Calculated properties

| crystal | space group | case | method | result |
|---|---|---|---|---|
| TaGe2 | P6222 | - | MS2 | DOS within ~0.2 eV of E$_{F}$ 0.384 states/eV per atom |
| Co$_{2}$ZrSi$_{2}$ | #139 | - | revPBE | DOS within ~0.2 eV of E$_{F}$ 0.501 states/eV per atom |
| tetragonal molybdenum(IV) oxide(1 0 0) surface | - | 4.7 Å thick | DFT (PBE) | DOS within ~0.2 eV of E$_{F}$ 0.715 states/eV per atom; spin polarisation in the vicinity of the Fermi level -4.38 %; maximum spin magnetic moment on a single atom 1.292 μB |
| Zr$_{3}$NbC$_{4}$(11$\bar{2}$0) surface | #166 | 6.6 Å thick | DFT-LDA | DOS within ~0.2 eV of E$_{F}$ 0.376 states/eV per atom |